According to HSE06, Ge7 Ta10 (space group #162) has a density of states within about 0.4 eV of the Fermi level of 0.378 states/eV per atom.
According to r²SCAN, Pt on the Ni site (PtNi) (site 1 of 2) in Ni3 Ti1 (space group #12) (substitution level 1/27) (remark: doubtful: the average over energy may be far from the value at the Fermi level itself, and can even change the other way) has a density of states within about 0.4 eV of the Fermi level of 0.342 states/eV per atom.
According to AM05, Pd3 Pt1 Si4 (space group #6) has a density of states within about 0.4 eV of the Fermi level of 0.277 states/eV per atom.
At the LAK level, Ge2 Mg3 (space group #127) shows a density of states within about 0.4 eV of the Fermi level of 0.265 states/eV per atom.
At the OFR2 level, P on the Te site (PTe) (next to 3 Pd) in Hf1 Pd1 Te4 (space group #164) (substitution level 1/16) shows a density of states within about 0.4 eV of the Fermi level of 0.335 states/eV per atom.
At the PBEsol level, Zn on the Ga site (ZnGa) (next to 1 Fe and 10 Ga) in Fe1 Ga12 Mn1 (space group #38) (substitution level 1/24) (remark: doubtful: the cells may differ in a second way, such as a distortion that only some of them made, so their differences needn't come from the stated change) shows a density of states within about 0.4 eV of the Fermi level of 0.344 states/eV per atom.
According to rSCAN, calcium iridate (CaIrO3) (space group #63) has a density of states within about 0.4 eV of the Fermi level of 0.523 states/eV per atom.
At the v2-sregTM level, neutral H in an interstitial position (H_i) in Sb1 Sc5 Sn2 (space group #140) (supercell of 32 atoms) shows a density of states within about 0.4 eV of the Fermi level of 1.093 states/eV per atom.